Simulation summary

Within r2SCAN, BaSrLaFeO6 (F-43m) (remark: not the ground state; doubtful: two programs disagree under PBEsol) is found to have a theoretical band gap of 1.01 eV.

Within HISS, the (0001) surface of Ti<sub>6</sub>Bi<sub>2</sub>N (No. 164) (19.2 Å slab) is found to have a theoretical band gap of 0.00 eV.

ZrTa<sub>5</sub>Mo<sub>6</sub> (No. 71) was studied in PBEsol, where its theoretical band gap equals 0.00 eV.

Within PBEsol, the (100) surface of Ca<sub>2</sub>Au<sub>2</sub>Zn (No. 127) (11.0 Å slab) is found to have a theoretical band gap of 0.00 eV.

The (001) surface of Na3NbSe4 (I-43m) (7.4 Å film) was studied in HSE06, where its theoretical band gap equals 2.55 eV.

Within v2-sregTM, a (110) film of Ti<sub>4</sub>MnIr (around 8 angstroms thick, outermost iridium swapped out for platinum) is found to have a theoretical band gap of 0.00 eV.

Within LDA, the (110) surface of TaNbMo<sub>2</sub> (No. 123) (9.0 Å slab) is found to have a theoretical band gap of 0.00 eV.

Within HSE06, the (001) surface of ScHfAg (No. 62) (18.1 Å slab) is found to have a theoretical band gap of 0.00 eV.

Mn2Co4Ga2C (I4/mmm) was studied in HSE06, where its theoretical band gap equals 0.00 eV.

The (010) surface of In3GaP3Sb (Amm2) (20.9 Å film) was studied in HISS, where its theoretical band gap equals 1.01 eV.

Zr<sub>4</sub>CoPt (No. 97) was studied in HSE06, where its theoretical band gap equals 0.00 eV.

Within r2SCAN+SOC, the (110) surface of Al<sub>2</sub>SiTe (No. 122) (14.7 Å slab) is found to have a theoretical band gap of 0.70 eV.

HfNb<sub>2</sub>VN<sub>4</sub> (No. 156) was studied in HSE06, where its theoretical band gap equals 0.00 eV.

The (10-10) surface of Cs2SnCl6 (P-3m1) (12.5 Å film) was studied in vdW-DF2, where its theoretical band gap equals 2.74 eV. In the lab, bulk Cs2SnCl6 (vacancy-ordered double perovskite, Fm-3m) shows a band gap of 3.9 eV.

Sc<sub>3</sub>Co<sub>2</sub>Pd (No. 123) was studied in HSE06, where its theoretical band gap equals 0.00 eV.

Ta (P63/mmc) was studied in MS0, where its theoretical band gap equals 0.00 eV. In experiments on Ta (phase not stated), the band gap is 0 eV (a metal, no gap).

Y<sub>5</sub>CuGa<sub>4</sub> (No. 123) was studied in HISS, where its theoretical band gap equals 0.00 eV.

Within r2SCAN+D3(BJ), HfTaTe<sub>2</sub>Se<sub>2</sub> (No. 10) is found to have a theoretical band gap of 0.00 eV.

Within PBEsol+D3(BJ), the (100) surface of Rb2GeClBr3 (Immm) (12.9 Å film) is found to have a theoretical band gap of 1.47 eV.

Within HSE12+SOC, the (100) surface of BaZn2AlSn (I4mm) (6.9 Å film) is found to have a theoretical band gap of 0.00 eV.

Ti3MoC3N (R3m) was studied in r2SCAN+SOC, where its theoretical band gap equals 0.00 eV.

In<sub>5</sub>AlP<sub>4</sub>Sb<sub>2</sub> (No. 8) was studied in evGW0@r2SCAN, where its theoretical band gap equals 0.52 eV.

Within PBEsol, Mg<sub>4</sub>Pt<sub>5</sub>Cu (No. 123) is found to have a theoretical band gap of 0.00 eV.

Within LDA, the (10-10) surface of MnCoGe (No. 194) (3.5 Å slab) is found to have a theoretical band gap of 0.00 eV.